DFT results

At the r2SCAN+U level, monoclinic SrAg₂MnV₂O₈ in No. 15 shows a total magnetic moment per atom of 0.36 μB/atom.